Computed values

At the RPBE level, manganese chromium iridium silicide (MnCrIr6Si8) [R3] shows an average DOS within approximately ±0.4 eV of the Fermi level of 0.490 states/eV per atom, a spin polarization P close to the Fermi level of -7.62 % and a maximum site-projected spin moment of 1.739 μB.
At the PET-OMat-S (machine-learned potential) level, the (010) surface of Ga5AsSb4 [Cm] (6.4 Å film) shows a surface energy σ of 0.47 J/m^2.
At the hybrid DFT (HSE06) level, Na4Ag3AuTe2Se2 [Fmm2] (remark: doubtful: it includes the strain energy of another functional's geometry) shows a mixing energy relative to Na2Ag2TeSe and Na2Au2TeSe in the P4mm structure of -3.400 meV per atom.
At the SevenNet-l3i5 (machine-learned potential) level, the (101) surface of KFe2As2 [I4/mmm] (7.1 Å film) shows a surface energy σ of 0.79 J/m^2.